Calculated properties

| Crystal | Symmetry | System | Functional | Remark | Result |
|---|---|---|---|---|---|
| MnGa₂O₄ | I4̄, No. 82 | neutral Ga-site vacancy (site 1 of 2), simulation box of 35 atoms | r2SCAN+rVV10 | - | total spin moment per cell 22 μB; largest local magnetic moment (spin contribution) 4.215 μB |
| L12-ordered CrPt₃ | - | Sb-on-Cr substitution, 1 out of 8 | r2SCAN+rVV10 | doubtful | total spin moment per cell 22.26 μB |
| double perovskite MgLa₂GeO₆ | - | Sb-on-Mg substitution, 1 out of 7 | r²SCAN | - | total spin moment per cell 1 μB; largest local magnetic moment (spin contribution) 0.147 μB |
| K₃Ta₂FeO₉ | P3̄m1, No. 164 | neutral Fe-on-Ta antisite, simulation box of 30 atoms | r²SCAN | - | total spin moment per cell 13 μB; largest local magnetic moment (spin contribution) 3.820 μB |
| In₂Si₂O₇ | C2/m, No. 12 | Co-on-In substitution, 1 out of 6 | GGA-PBEsol | - | total spin moment per cell 4 μB; largest local magnetic moment (spin contribution) 2.944 μB |
| Ba₂CaYTe₄ | P2/m, No. 10 | Ti-on-Y substitution, 1 out of 4 | HISS | - | total spin moment per cell 1.928 μB; largest local magnetic moment (spin contribution) 1.870 μB |
| ScAgH₄Cr₂O₁₀ | P1̄, No. 2 | Nb-on-Cr substitution, 1 out of 6 | r2SCAN+rVV10 | - | total spin moment per cell 1 μB; largest local magnetic moment (spin contribution) 0.460 μB |
| InYAl₂N₄ | P3m1, No. 156 | Ti-on-Al substitution (site 1 of 2), at a (0001) biaxial strain of +3% (ordered structure's axes), site fraction 1/8 | HSE | doubtful | total spin moment per cell 0.500 μB; largest local magnetic moment (spin contribution) 0.392 μB |
| HfZrTiS6 | P3m1 | Sb substituting for S (site 6 of 6), 1 in 24 | optB88-vdW | doubtful: the moment doesn't fit the electron count, so bands are partly filled on this k-mesh | total spin moment per cell 0.554 μB; largest local magnetic moment (spin contribution) 0.193 μB |
| WMo₂Se₂Te₄ | P6̄m2, No. 187 | As-on-Te substitution (site 2 of 2), 1 out of 16 | r²SCAN | - | total spin moment per cell 1 μB; largest local magnetic moment (spin contribution) 0.172 μB |
| Sc₂InN₃ | Pmmm, No. 47 | neutral Sc-site vacancy (site 2 of 3), simulation box of 48 atoms | DD-PBE0 | doubtful | total spin moment per cell 1 μB |
| Ba₃TiFe₂O₉ | P3̄m1, No. 164 | neutral Fe-site vacancy, simulation box of 30 atoms | LDA+U | doubtful: the moment doesn't fit the electron count, so bands are partly filled on this k-mesh | total spin moment per cell 9.875 μB; largest local magnetic moment (spin contribution) 2.851 μB |
| Rb2LiCoCl6 | P-3m1 | neutral H interstitial, 30-atom cell | r²SCAN | - | total spin moment per cell 11 μB; largest local magnetic moment (spin contribution) 2.885 μB |
| RuI₃ | P3̄1m, No. 162 | Sn-on-Ru substitution, 1 out of 6 | HISS | - | total spin moment per cell 4 μB; largest local magnetic moment (spin contribution) 1.673 μB |
| h-BaTiO₃ | - | Sb-on-Ti substitution (site 1 of 2), 1 out of 6 | PBEsol+SOC | doubtful | total spin moment per cell 0.201 μB; largest local magnetic moment (spin contribution) 0.103 μB; maximum absolute site-resolved orbital moment m_orb 0.002 μB |
| LiCu2TaSe4 | P-42m | W substituting for Ta, 1 in 4 | r²SCAN | - | total spin moment per cell 0.998 μB; largest local magnetic moment (spin contribution) 0.628 μB |
| Ba₂TiSnO₆ | Fm3̄m, No. 225 | P-on-O substitution, 1 out of 24 | r²SCAN | - | total spin moment per cell 1 μB; largest local magnetic moment (spin contribution) 0.434 μB |
| rhombohedral perovskite LaGaO₃ | - | Na-on-La substitution, 1 out of 6 | GGA-PBEsol | doubtful: the moment doesn't fit the electron count, so bands are partly filled on this k-mesh | total spin moment per cell 1.894 μB; largest local magnetic moment (spin contribution) 0.218 μB |
| AuGaSe₂ | P4₂/m, No. 84 | P-on-Se substitution, 1 out of 16 | GGA-PBEsol | doubtful: it relaxed to a cell whose proportions differ from the given one's by over 8% | total spin moment per cell 1 μB; largest local magnetic moment (spin contribution) 0.300 μB |
| Ca₂Ga₂O₅ | Ima2, No. 46 | Mn-on-Ca substitution, 1 out of 8 | GGA-PBEsol | - | total spin moment per cell 5 μB; largest local magnetic moment (spin contribution) 4.207 μB |
| LaFBrI | R3m, No. 160 | Te-on-I substitution, 1 out of 7 | DFT-LDA | - | total spin moment per cell 1 μB; largest local magnetic moment (spin contribution) 0.494 μB |
| MnB2TiO6 | R-3 | neutral H interstitial, 40-atom cell | BEEF-vdW | - | total spin moment per cell 21 μB; largest local magnetic moment (spin contribution) 4.491 μB |
| MgO₂ | Pa3̄, No. 205 | Pd-on-Mg substitution, 1 out of 16 | r²SCAN | - | total spin moment per cell 2 μB; largest local magnetic moment (spin contribution) 1.300 μB |
| ordered Ga₀.₃₇₅Al₀.₆₂₅As | Pm, No. 6 | neutral As-site vacancy (site 3 of 8), simulation box of 32 atoms | DFT-LDA | doubtful: the moment doesn't fit the electron count, so bands are partly filled on this k-mesh | total spin moment per cell 0.516 μB; largest local magnetic moment (spin contribution) 0.039 μB |